hybrid DFT (HSE06) gives Zn migration by the vacancy mechanism in BeO in P63mc (wurtzite, on Be's site, paired with a vacancy of Be, charge -2) a migration energy barrier Em parallel to the (0 0 1) plane of 1.71 eV and a maximum E_saddle among steps that move the dopant of 0.75 eV.
DFT (r2SCAN) gives N migration by the vacancy mechanism in SiC in P63mc (4H, on C's site, paired with a vacancy of C, charge -1) a migration energy barrier Em parallel to the (0 0 1) plane of 3.85 eV, a maximum E_saddle among steps that move the dopant of 3.44 eV and an activation barrier for 3D migration (upper bound) of 5.15 eV.
RPA+ on r2SCAN's orbitals predicts that Si migration by the vacancy mechanism in Y2O3 (bixbyite, on Y's site, paired with a vacancy of Y, charge -2) (remark: this method missed its lab check) has a 3D migration barrier of 2.84 eV.
hybrid DFT (HSE06) predicts that migration of the Hf_Ti–Va_Ti pair in rutile titanium dioxide (-4 charge state) (remark: this method missed its lab check) has a migration energy along the [0 0 1] direction of 2.41 eV.
RPA+ on HSE06's orbitals gives interstitial Na (Na_i) diffusion in θ-alumina (+1 charge state) (remark: this method missed its lab check) a migration energy along the [0 1 0] direction of 0.40 eV.
CCSD(T) embedded in RPA+ predicts that Ag migration by the interstitial mechanism in HfSiO4 (zircon-type, charge +1) (remark: this method missed its lab check) has a migration energy along the [0 0 1] direction of 0.04 eV.
DFT (r2SCAN) predicts that migration of the La_B–Va_B pair in zinc-blende boron nitride (-3 charge state) has a 3D migration barrier of 5.03 eV.
DFT (r2SCAN) predicts that migration of the Zn_Ta–Va_Ta pair in rock-salt tantalum carbide (remark: The lowest form has the vacancy as far from the guest as the definition allows, so they may repel, and be kept together only by the definition) has a 3D migration barrier of 4.64 eV and a maximum E_saddle among steps that move the dopant of 0.72 eV.
hybrid DFT (HSE06) predicts that O migration by the vacancy mechanism in HfO2 (monoclinic, charge +2) (remark: not checked against measurements) has an energy barrier of the second-shortest elementary jump (2.57 Å) of 0.91 eV.
DFT (r2SCAN) predicts that migration of the In_Ir–Va_Ir pair in fcc iridium has a 3D migration barrier of 2.83 eV, a maximum E_saddle among steps that move the dopant of 0.80 eV, a Qd of 4.08 eV, a formation energy of a vacancy of 1.58 eV and an E_bind of the vacancy-impurity complex (attractive if > 0) of 0.33 eV.
hybrid DFT (HSE06) predicts that migration of the Y_Ga–Va_Ga pair in zinc-blende gallium phosphide (-3 charge state) has a 3D migration barrier of 2.55 eV.
hybrid DFT (HSE06) predicts that Cu migration by the interstitial mechanism in SiGe (ordered zinc-blende, charge +1) (remark: The lowest form's or the saddle's largest moves, in the smaller cell and then in HSE06, add up to over 0.8 Å, so HSE06's value is less sure) has a 3D migration barrier of 0.16 eV.
hybrid DFT (HSE06) gives interstitial N (N_i) diffusion in tetragonal strontium titanate (-1 charge state) a 3D migration barrier of 1.33 eV.
hybrid DFT (HSE06) gives migration of the Ca_Al–Va_Al pair in wurtzite aluminum nitride (-4 charge state) (remark: The guest and the vacancy have formal charges of one sign, so they may repel, and be kept together only by the definition) a migration energy barrier Em parallel to the (0 0 1) plane of 2.63 eV and a maximum E_saddle among steps that move the dopant of 0.54 eV.
CCSD(T) embedded in RPA+ gives interstitial Li (Li_i) diffusion in zinc-blende indium phosphide (+1 charge state) (remark: The region's orbitals weren't clearly set apart from the rest in both structures, so the two regions may not be alike) a 3D migration barrier of 0.60 eV.
r2SCAN on a learned potential's paths predicts that interstitial As (As_i) diffusion in tetragonal NbAs (niobium arsenide) in I41md, no. 109 (path: the easiest) has a diffusion energy barrier of 0.39 eV.
hybrid DFT (HSE06) predicts that interstitial Ta (Ta_i) diffusion in zinc-blende ZnS (+2 charge state, unpaired electrons: 3) (remark: If the spin changes on the way, to 1 unpaired electrons, the barrier in r2SCAN could be as low as 1.21 eV; If the spin changes on the way, to 1 unpaired electrons, the barrier in HSE06 could be as low as 1.48 eV) has a 3D migration barrier of 1.66 eV.
RPA+ on r2SCAN's orbitals predicts that Y migration by the vacancy mechanism in SnO2 (rutile, on Sn's site, paired with a vacancy of Sn, charge -5) (remark: r2SCAN's barrier changed by -0.40 eV from the smaller supercell to the larger, so it may not be converged in the cell's size; The guest and the vacancy have formal charges of one sign, so they may repel, and be kept together only by the definition; this method missed its lab check) has a 3D migration barrier of 2.49 eV.
hybrid DFT (HSE06) gives interstitial He (He_i) diffusion in zinc-blende ZnSe (neutral) (remark: this method missed its lab check) a 3D migration barrier of 0.63 eV.
DFT (r2SCAN) predicts that migration of the Mg_Ti–Va_Ti pair in C54 titanium disilicide (remark: 1 of the search's elastic bands or relaxations gave no result, which could hide a lower path) has a 3D migration barrier of 4.07 eV and a maximum E_saddle among steps that move the dopant of 2.85 eV.
RPA+ on HSE06's orbitals gives W migration by the interstitial mechanism in Si (diamond-cubic, charge +1, unpaired electrons: 1) (remark: If the spin changes on the way, to 3 unpaired electrons, the barrier in r2SCAN could be as low as 2.05 eV; If the spin changes on the way, to 3 unpaired electrons, the barrier in HSE06 could be as low as 1.92 eV) a 3D migration barrier of 2.24 eV.
hybrid DFT (HSE06) gives interstitial N (N_i) diffusion in rutile germanium dioxide (-1 charge state) (remark: this method missed its lab check) a 3D migration barrier of 2.31 eV.
hybrid DFT (HSE06) gives migration of the F_O–Va_O pair in rock-salt magnesium oxide (+1 charge state) (remark: At the highest saddle the closed shell isn't the lowest electronic state; this method missed its lab check) a 3D migration barrier of 4.34 eV.
RPA+ on HSE06's orbitals predicts that La migration by the vacancy mechanism in LaAlO3 (rhombohedral, charge -3) (remark: In 80 sites r2SCAN's value is 5.07 eV, so it may not be converged with the cell's size; r2SCAN's value in the smaller cell, where this and the later corrections are taken, differs from the larger cell's by 0.32 eV; not checked against measurements) has a barrier height for a single migration step of 3.79 Å (shortest jump length) of 5.22 eV.